InAl3N4 (space group Cm, #8)
functional: DFT (r2SCAN)
bulk modulus: 189 GPa